Computed values

Formula & Case & Method & Remark & Chlorine vibrational wavenumber in the fixed host (lowest of three modes) [cm^-1] & Intermediate of the three vibrational eigenfrequencies of the Cl atom in a static host [cm^-1] & Highest of the three Cl vibrational frequencies with host atoms fixed [cm^-1] \\
\hline
one additional Cl atom incorporated in an amorphous W$_{64}$B$_{20}$N$_{16}$ matrix & in one cell, at the highest saddle of the easiest endless path, with nearby atoms W 2.22, W 2.27, W 2.28, W 2.42, W 2.62 Å away & DFT-r2SCAN & a learned potential made the glass; no mode is imaginary here, as the unstable one also moves the host & 281 & 354 & 513 \\